4H-SiC in P6₃mc, mercury on the silicon site, Si_h site, net magnetic moment 3 μB when the charge is +1 and 2 μB when it is 0 by DD-r2SCAN (remark: such values missed their lab check) => reorganization energy in charge state +1, from the optimized geometry of charge state 0 0.27 eV, Huang–Rhys factor in charge state +1, starting from the geometry of charge state 0 6.0, energy of the effective phonon mode at charge +1, 1D configuration coordinate for the +1/0 transition 35 meV, reorganization energy in charge state 0, from the optimized geometry of charge state +1 0.29 eV, Huang–Rhys factor in charge state 0, starting from the geometry of charge state +1 6.1, energy of the effective phonon mode at charge 0, 1D configuration coordinate for the +1/0 transition 38 meV